First-principles data

Calculations on ZnGa2TeSe3 in P1 (at 600 K) with r2SCAN+rVV10 yield a frequency ω at which the normalized cumulative κL of 100 nm grains reaches 50% of 45 cm-1 and a frequency ω at which the normalized cumulative κL of 100 nm grains reaches 90% of 82 cm-1.

Calculations on AlBeGaSe4 in I-4, No. 82 (at 300 K) with r2SCAN yield a lattice heat conductivity of 13 W m⁻¹ K⁻¹, a lattice thermal conductivity κ_pure of isotopically pure material of 14 W m⁻¹ K⁻¹, a lattice thermal conductivity at a grain size of 100 nm of 6.0 W m⁻¹ K⁻¹, a thermal diffusivity due to phonons of 7.9 mm²/s, a CV per unit volume of 1.64 MJ/(m³ K) and a heat-capacity-weighted anharmonic linewidth-to-frequency ratio in percent of 0.65.